Calculations on SrMgPdZn (space group R3m, rhombohedral) with r2SCAN yield a volume-normalised absorption cross-section of a small spherical particle in water over 400–700 nm of 42 μm²/μm³ and a volume-normalised absorption cross-section of a small spherical particle in water over 700–1350 nm of 5.8 μm²/μm³.
With r²SCAN+U, we obtain for Tl2ZnCoF6 (space group Fm-3m) a ΔE_f of -2.28 eV per atom.